DFT (PBEsol) run on Mg₄IrCu (I422, #97) finished: volume per atom = 17.9 A^3/atom
PET-OMAD-S (machine-learned potential) run on CuSnBi (F-43m, #216) finished: elastic stiffness constant C11 = 104.5 GPa, elastic stiffness constant C12 = 50.47 GPa, elastic stiffness constant C44 = -0.84 GPa
HSE06 hybrid DFT run on ZrCo3B (Pm-3m), on the lattice of ZrRh3B finished: lowest q = 0 optical phonon frequency ν_opt (minus sign if imaginary) = 99.25 cm⁻¹
DFT (PBEsol) run on Zr₆Cr₃Ir₂Pt (Cmmm, #65) (remark: doubtful: it relaxed to a cell whose proportions differ from the given one's by over 8%) finished: density of states within about 0.4 eV of the Fermi energy = 0.804 states/eV per atom, near-E_F spin polarization = -31.72 %, highest Γ-point phonon frequency of the simulation cell = 246.3 cm⁻¹, maximum local spin moment = 0.966 μB, enthalpy of mixing ΔH_mix from the P4/mmm end members Zr₂CrPt and Zr₂CrIr = -0.864 meV/atom